Simulation summary

compound & symmetry & system & functional & ¹²¹Sb isomer shift [mm/s] \\
\hline
GaSbO3 & Pnma & element: Sb & r2SCAN, calibrated & -5.18 \\